Computed values

| crystal | symmetry | system | theory | remark | result |
|---|---|---|---|---|---|
| MgZr2Rh | P4mm, no. 99 | under uniaxial strain of +1% in the [110] direction | HSE06 | - | lowest optical phonon frequency at Γ (imaginary shown as negative) 125.3 cm⁻¹ |
| Ag2HgSnS4 | I-42m, no. 121 | - | HSE06 | - | E_f -0.31 eV/atom |
| MgPt2Ga | P4/mmm | - | MS2 | - | E_f -0.77 eV/atom |
| La3P2S | P-3m1, no. 164 | - | MACE-MPA-0 (machine-learned potential) | - | E_f -1.84 eV/atom |
| Pt2Au3 | R-3m, no. 166 | (0001) biaxial strain, ε = +2% | HSE06 | - | average volume per atom 16.8 Å³ per atom |
| Sc2NiZn3 | R-3m, no. 166 | - | PBEsol | - | ρ(300 K) 34.1 μΩ·cm |
| Au2Al | C2/m, no. 12 | - | PBEsol | - | lowest optical phonon frequency at Γ (imaginary shown as negative) 56.32 cm⁻¹ |
| GeSi3 | C2/m | - | r2SCAN0 | - | calculated bandgap 1.83 eV |
| LiCd2GaSe4 | I-4, no. 82 | - | PET-OMat-S (machine-learned potential) | - | C44 21.54 GPa; Poisson's ratio (Voigt–Reuss–Hill average) 0.313; polycrystalline longitudinal sound velocity 3.595 km s⁻¹; polycrystalline shear wave velocity 1.874 km s⁻¹; Debye temperature derived from elastic moduli 208.8 K |
| GaAl5Sb3As3 | P3m1, no. 156 | - | r2SCAN+SOC | - | average volume per atom 26.1 Å³ per atom |
| CaYCuZn | F-43m, no. 216 | - | WC | without LO-TO splitting | top zone-centre optical mode 215 cm⁻¹ |
| BaLa2SnO6 | R3, no. 146 | at the lattice parameters of SrLa2SnO6 | HSEsol+SOC | - | calculated bandgap 5.03 eV |
| Na2LiPb | F-43m | - | PBEsol | - | density 4.348 g/cm^3; mean nearest-neighbor separation 3.184 Å; lattice parameter along the a axis 7.352 Å; Li-site bond length averaged over the 8 nearest neighbours 3.184 Å |
| Sr2GeO4 | I4/mmm, no. 139 | (001) biaxial strain, ε = +1% | PBEsol | - | lowest optical phonon frequency at Γ (imaginary shown as negative) 122.9 cm⁻¹; mean κ_lat (T = 300 K) 7.030 W/(m K); lattice contribution to the thermal conductivity normal to the c axis at 300 K 7.128 W/(m K); c-axis κ_lat at 300 K 6.836 W/(m K); direction-averaged lattice contribution to the thermal conductivity at 300 K with every element isotopically pure 7.061 W/(m K) |
| MgZnCdBeSe4 | I-4, no. 82 | - | HSE06 | - | density 4.670 g/cm^3; mean nearest-neighbor separation 2.370 Å; lattice parameter along the a axis 5.775 Å; unit-cell parameter c 11.24 Å; Be-site bond length averaged over the 4 nearest neighbours 2.252 Å |
| Zr3HfCN3 | P4mm, no. 99 | - | PBEsol | without LO-TO splitting | top zone-centre optical mode 570 cm⁻¹ |
| TiRhAg2 | I4/mmm, no. 139 | - | RPA@r2SCAN | - | E_f -0.17 eV/atom |
| Zr4AgGa | I422, no. 97 | under uniaxial strain of -0.8% in the [100] direction | LDA | - | D(E) averaged from about 0.2 eV below to about 0.2 eV above EF 1.160 states/eV per atom |
| TaIr | I41/amd | - | PBEsol | - | bulk modulus B0 297 GPa |
| MoIr4Al3 | P4/mmm, no. 123 | - | HSE06 | - | calculated bandgap 0.00 eV |
| TiW3N4 | P-6m2, no. 187 | - | r2SCAN | - | ab-plane electron-phonon resistivity at 300 K 29.44 μΩ·cm; c-axis ρe-ph at 300 K 275.8 μΩ·cm; electron-phonon mass enhancement parameter λ 0.909; electron MFP at 300 K 2.629 nm |
| orthorhombic NiGe | Pnma | -2% uniaxial strain along [001] | HSE06 | without LO-TO splitting | top zone-centre optical mode 279 cm⁻¹ |
| Sr4As2ClBr | P2/m, no. 10 | - | EV93 | - | hole effective mass (harmonic mean over directions) 0.810 m_0 |
| TiNbAl2 | P4/mmm, no. 123 | - | r2SCAN+rVV10 | - | E_f -0.43 eV/atom |
| Bi3O4I | P4/mmm | - | PBEsol | - | electron effective mass 0.21 m_0 |
| Ba2HfZrO6 | Fm-3m | at 10 GPa | HSE06 | - | calculated bandgap 5.04 eV |
| CuInAl4O8 | F-43m | - | PBEsol | - | bulk modulus B0 189 GPa |
| Fe2CuAl3 | P4/mmm | -0.75% uniaxial strain along [110] | WC | - | D(E) averaged from about 0.2 eV below to about 0.2 eV above EF 0.823 states/eV per atom; spin polarisation of the electronic states near the Fermi level -13.37 %; maximum spin magnetic moment on a single atom 0.097 μB |
| AlB2P2As | I-4m2, no. 119 | - | PET-OMat-S (machine-learned potential) | without LO-TO splitting | top zone-centre optical mode 680 cm⁻¹ |
| CdIn4Sb4S | R3m, no. 160 | - | HSE06 | - | calculated minimum direct energy gap 0.269 eV |
| CdSiN2 | I-42d | at 15 GPa | HSE06 | - | calculated minimum direct energy gap 4.002 eV |
| Co3Si | Pm-3m | +1.5% biaxial strain in the (111) plane | HSE06 | - | average volume per atom 11.8 Å³ per atom |